Calculated properties

According to RPBE//rev-vdW-DF2, the dissociation step *CH3N(CH)NH2 → *CH3NCH + *NH2 on the (111) facet of Ni has an activation energy from the adsorbed reactant of 0.52 eV.

At the r²SCAN+rVV10//rev-vdW-DF2 level, the reaction Ti(C6H6)* → Ti* + C6H6* on Si-terminated C49-TiSi2(021) (axes a < c < b) (remark: the same calculation in rev-vdW-DF2 missed its lab check; only an estimate, as no saddle converged) shows an activation energy from the adsorbed reactant of 2.30 eV.

According to r²SCAN+rVV10//rev-vdW-DF2, the reaction RhO(cod)* → RhO* + cod* on Rh(111) (cod: 1,5-cyclooctadiene) (remark: the same calculation in rev-vdW-DF2 missed its lab check; DFT didn't follow the whole path; the slab's lower magnetic state isn't used) has an activation energy from the adsorbed reactant of 1.83 eV.

At the r²SCAN+rVV10//rev-vdW-DF2 level, the surface dissociation step CCHCHCHC* + * → CCHCHCC* + H* on Al/Co-terminated CoAl(110) (remark: the same calculation in rev-vdW-DF2 missed its lab check; the energy of spin polarization is rev-vdW-DF2's; the slab's lower magnetic state isn't used) shows an activation energy from the adsorbed reactant of 1.78 eV.

According to optB88-vdW//rev-vdW-DF2, nitrogen loss from adsorbed HfNCl2 (HfNCl2* → HfCl2* + N*) on the Hf/N-terminated HfN(100) slab (remark: the same calculation in rev-vdW-DF2 missed its lab check; the program warned about an electronic state) has an activation energy from the adsorbed reactant of 3.02 eV.

According to RPBE//rev-vdW-DF2, the dissociation of adsorbed HCHO into adsorbed CH2 and O on Ir(111) has an activation energy from the adsorbed reactant of 0.98 eV and an E_TS − E(gas-phase reactant) of 0.71 eV.

At the RPBE//rev-vdW-DF2 level, the reaction MoO(NH3)* → Mo(NH3)* + O* on Mo/N-terminated β-Mo2N(001) shows an activation energy from the adsorbed reactant of 1.08 eV.

At the rev-vdW-DF2 level, CHCHCHCCH* → CHCHCCH* + CH* on Al-terminated θ-CuAl2(001) (remark: this method missed its lab check) shows an activation energy from the adsorbed reactant of 1.25 eV.

At the optB88-vdW//rev-vdW-DF2 level, CH2OH_ads → HCHO_ads + H_ads on silicon-terminated NbSi2(10-12) (remark: the same calculation in rev-vdW-DF2 missed its lab check) shows an activation energy from the adsorbed reactant of 0.79 eV.

At the optB88-vdW//rev-vdW-DF2 level, the dissociation of adsorbed CH3CHOH into adsorbed CH2CHOH and H on Mo(110) (remark: the same calculation in rev-vdW-DF2 missed its lab check) shows an activation energy from the adsorbed reactant of 0.47 eV.

According to r²SCAN+rVV10//rev-vdW-DF2, the reaction NH3* → NH2* + H* on Ni-terminated δ-Ni2Si(100) (axes b < a < c) (remark: the same calculation in rev-vdW-DF2 missed its lab check) has an activation energy from the adsorbed reactant of 1.52 eV and an E_TS − E(gas-phase reactant) of 0.15 eV.

According to optB88-vdW//rev-vdW-DF2, the dissociation of adsorbed CH3C(NH)NH2 into adsorbed CH3C(N)NH2 and H on Co(0001) (remark: the same calculation in rev-vdW-DF2 missed its lab check) has an activation energy from the adsorbed reactant of 0.82 eV and an E_TS − E(gas-phase reactant) of -0.65 eV.

At the RPBE//rev-vdW-DF2 level, the dissociation of adsorbed CH3C(CH)CH3 into adsorbed CH3C(C)CH3 and H on Ru(10-11) shows an activation energy from the adsorbed reactant of 0.09 eV.

At the r²SCAN+rVV10//rev-vdW-DF2 level, the dissociation of adsorbed CCHCH(O)CH2CC into adsorbed CCCH2CH(O)CC and H on W(110) (remark: the same calculation in rev-vdW-DF2 missed its lab check) shows an activation energy from the adsorbed reactant of 0.89 eV.

At the rev-vdW-DF2 level, bond cleavage in SiIN(CH3)2* yielding N(CH3)2* and SiI* on a hexagonal MoSi2(10-11) surface terminated by Si atoms (remark: this method missed its lab check) shows an activation energy from the adsorbed reactant of 0.56 eV.

According to optB88-vdW//rev-vdW-DF2, CH3CH(CH3)NCHC_ads → CH3C(CH3)NCHC_ads + H_ads on silicon-terminated NiSi2(111) (remark: the same calculation in rev-vdW-DF2 missed its lab check) has an activation energy from the adsorbed reactant of 1.34 eV.

According to rev-vdW-DF2, the decomposition of adsorbed CHC to adsorbed C2 and adsorbed H on silicon-terminated HfSi(210) (indexed with b < c < a) (remark: this method missed its lab check) has an activation energy from the adsorbed reactant of 1.01 eV.

At the optB88-vdW//rev-vdW-DF2 level, the bond scission of adsorbed CH2NCH2 that gives CH2N* and CH2* on Si-terminated WSi2(112) with the tetragonal crystal structure (remark: the same calculation in rev-vdW-DF2 missed its lab check; the surface itself rearranges) shows an activation energy from the adsorbed reactant of 1.72 eV.

At the optB88-vdW//rev-vdW-DF2 level, the decomposition of adsorbed CH3C(CH)CH to adsorbed CH3C(C)CH and adsorbed H on the nitrogen-terminated (10-11) face of ε-TaN (remark: the same calculation in rev-vdW-DF2 missed its lab check; the barrier may be far too high, as the path may not begin at the reactant's lowest pose) shows an activation energy from the adsorbed reactant of 1.01 eV.

At the optB88-vdW//rev-vdW-DF2 level, the reaction Ti(N(CH3)2)2Cl* → Ti(N(CH3)2)2* + Cl* on Al-terminated γ-TiAl(110) (remark: the same calculation in rev-vdW-DF2 missed its lab check) shows an activation energy from the adsorbed reactant of 0.52 eV.

According to r²SCAN+rVV10//rev-vdW-DF2, the reaction cyclo[C(CH2CH3)(SiI3)CHCHCHCH]* → cyclo[C(CH2CH3)(SiI2)CHCHCHCH]* + I* on Ni/Si-terminated NiSi(111) (remark: the same calculation in rev-vdW-DF2 missed its lab check; the barrier may be too low, as DFT didn't follow the whole path) has an activation energy from the adsorbed reactant of 0.73 eV and an E_TS − E(gas-phase reactant) of -1.42 eV.

According to r²SCAN+rVV10//rev-vdW-DF2, the reaction Ni(CH3C(CH2)CH3)(tmeda)Cl* → Ni(tmeda)Cl* + CH3C(CH2)CH3* on Al/Ni-terminated NiAl(110) (tmeda: tetramethylethylenediamine) (remark: the same calculation in rev-vdW-DF2 missed its lab check; further bonds break past the saddle) has an activation energy from the adsorbed reactant of 0.71 eV.

At the r²SCAN+rVV10//rev-vdW-DF2 level, the decomposition of adsorbed SiH3N(C(CH3)(NCH3))(CH3) to adsorbed SiH2N(C(CH3)(NCH3))(CH3) and an adsorbed hydrogen atom on the silicon-terminated (111) surface of CoSi2 (remark: the same calculation in rev-vdW-DF2 missed its lab check; the saddle is mainly another motion than the bond's breaking) shows an activation energy from the adsorbed reactant of 0.42 eV and an E_TS − E(gas-phase reactant) of -0.83 eV.

According to optB88-vdW//rev-vdW-DF2, the reaction Ti(CH3NCH2)(N(CH3)2)* → Ti(N(CH3)2)* + CH3NCH2* on N/Ti-terminated TiN(100) (remark: the same calculation in rev-vdW-DF2 missed its lab check; the top lies below the separated reactants or products) has an activation energy from the adsorbed reactant of 2.01 eV.